DFT results

## Mg14CrGa (space group P-6m2)
DFT-HSE06 results
D(E) averaged from about 0.4 eV below to about 0.4 eV above EF: 0.309 states/eV per atom
spin polarisation in the vicinity of the Fermi level: -6.19 %
maximum site-projected spin moment: 4.328 μ_B

## WMo9Ge4Si2 (space group P1), Al-on-Si substitution (next to 10 Mo), on 1 of 4 sublattice sites
optB88-vdW results
D(E) averaged from about 0.4 eV below to about 0.4 eV above EF: 0.611 states/eV per atom

## Ti2NiAl (space group P4/mmm), neutral H at an interstitial site, 32-site supercell
r2SCAN+rVV10 results
D(E) averaged from about 0.4 eV below to about 0.4 eV above EF: 0.964 states/eV per atom

## B2 WMo (space group Pm-3m)
DFT-PBEsol results
D(E) averaged from about 0.4 eV below to about 0.4 eV above EF: 0.555 states/eV per atom

## LaFeO3 (space group Pnma), H-on-O substitution (5-fold site), on 1 of 24 sublattice sites
DFT-PBEsol results
D(E) averaged from about 0.4 eV below to about 0.4 eV above EF: 0.512 states/eV per atom
spin polarisation in the vicinity of the Fermi level: -66.70 %
total magnetization of the cell: 22.4 μ_B
maximum site-projected spin moment: 2.765 μ_B

## Pt2Au2Cu3 (space group P-1), neutral antisite Pt on the Au sublattice, 28-site supercell
DFT-HSE06 results
D(E) averaged from about 0.4 eV below to about 0.4 eV above EF: 0.294 states/eV per atom

## Ba5LaO6 (space group C2/m), neutral He at an interstitial site, 36-site supercell
BEEF-vdW results
D(E) averaged from about 0.4 eV below to about 0.4 eV above EF: 0.203 states/eV per atom

## Pd2InGa (space group P6_3/mmc)
DFT-HSE06 results
D(E) averaged from about 0.4 eV below to about 0.4 eV above EF: 0.249 states/eV per atom

## SrPd2Bi2 (space group P-1)
vdW-DF3-opt2 results
D(E) averaged from about 0.4 eV below to about 0.4 eV above EF: 0.469 states/eV per atom

## MnFe5Ni6 (space group P4/mmm), Co-on-Ni substitution (site 1 of 3), doped with 8.33% cobalt
DFT-PBEsol results
D(E) averaged from about 0.4 eV below to about 0.4 eV above EF: 1.033 states/eV per atom
spin polarisation in the vicinity of the Fermi level: -2.21 %
total magnetization of the cell: 34.71 μ_B
maximum site-projected spin moment: 2.564 μ_B

## Ag14SnGe (space group Amm2), neutral Ag vacancy (site 3 of 7), 32-atom cell
DFT-HSE06 results
D(E) averaged from about 0.4 eV below to about 0.4 eV above EF: 0.248 states/eV per atom

## RuNiGaAl (space group Pmmm)
DFT-r2SCAN results
D(E) averaged from about 0.4 eV below to about 0.4 eV above EF: 0.298 states/eV per atom

## Zr4GaSi (space group I422)
DFT-PBEsol results
D(E) averaged from about 0.4 eV below to about 0.4 eV above EF: 0.834 states/eV per atom
VRH shear modulus G: 78.01 GPa
modulus of elasticity (Hill average): 193.5 GPa
C11: 197.8 GPa
C12: 84.31 GPa
C13: 82.30 GPa

## Sc3C2Sb (space group P6_3/mmc), Hf-on-Sc substitution (3-fold site), on 1 of 18 sublattice sites
HSEsol results
remark: doubtful: the cells may differ in a second way, such as a distortion that only some of them made, so their differences needn't come from the stated change
D(E) averaged from about 0.4 eV below to about 0.4 eV above EF: 0.236 states/eV per atom

## V5B6 (space group Cmmm), Fe-on-vanadium substitution (site 2 of 3), on 1 of 20 sublattice sites
DFT-r2SCAN results
D(E) averaged from about 0.4 eV below to about 0.4 eV above EF: 0.362 states/eV per atom
spin polarisation in the vicinity of the Fermi level: -0.30 %
total magnetization of the cell: 2.746 μ_B
maximum site-projected spin moment: 2.349 μ_B

## Mg2ScTi3S8 (space group R-3m)
N12 results
D(E) averaged from about 0.4 eV below to about 0.4 eV above EF: 0.755 states/eV per atom

## ScPtZn (space group Cmcm), neutral Zn self-interstitial, 36-site supercell
MS-PBEl results
D(E) averaged from about 0.4 eV below to about 0.4 eV above EF: 0.439 states/eV per atom

## WPt9In2 (space group P4/mmm), Zn-on-Pt substitution (site 1 of 4), doped with 11.1% zinc
DFT-HSE06 results
D(E) averaged from about 0.4 eV below to about 0.4 eV above EF: 0.474 states/eV per atom

## La5YIn6 (space group C2/m), neutral La-site vacancy (site 1 of 3), 24-site supercell
DFT-PBEsol results
remark: doubtful: it relaxed to a cell whose proportions differ from the given one's by over 8%
D(E) averaged from about 0.4 eV below to about 0.4 eV above EF: 0.846 states/eV per atom

## InAl5P4Sb2 (space group P3m1), Sn substituting for Al (site 1 of 5), 1 in 15
optB88-vdW results
D(E) averaged from about 0.4 eV below to about 0.4 eV above EF: 0.118 states/eV per atom

## Ag5Cu6Al (space group Cm), neutral Ag vacancy (next to 7 Ag and 6 Cu), 36-atom cell
DFT-HSE06 results
D(E) averaged from about 0.4 eV below to about 0.4 eV above EF: 0.223 states/eV per atom

## W2IrRh (space group I4/mmm), neutral Ir-site vacancy, 32-site supercell
DFT-r2SCAN results
D(E) averaged from about 0.4 eV below to about 0.4 eV above EF: 0.552 states/eV per atom

## LaPd2O4 (space group I4_1/a), neutral La-site vacancy, 28-site supercell
DFT-HSE06 results
D(E) averaged from about 0.4 eV below to about 0.4 eV above EF: 0.410 states/eV per atom

## Pd2CoNiGe2 (space group P-4m2)
MS-PBEl results
D(E) averaged from about 0.4 eV below to about 0.4 eV above EF: 0.452 states/eV per atom